Simulation summary

Task: estimate the PBEsol result for the band of the O-H stretch of weakly hydrogen-bonded OH bonded to Hf and Si (one mode per cell) at the reacting site after the step Al-O-H* + HfCl4 → Al-O-HfCl3* + HCl (earlier: AlMe3 monomer binds at O-H and loses Me as CH4, then H2O replaces the grafted group's Me with OH, releasing CH4 (twice)) on α-cristobalite SiO2(101) with 4.9 single silanols per nm² (1.6 nm² cell) (remark: not checked against measurements; the product may have lower forms).
Answer: out-of-plane IR intensity per cell 0.7 km/mol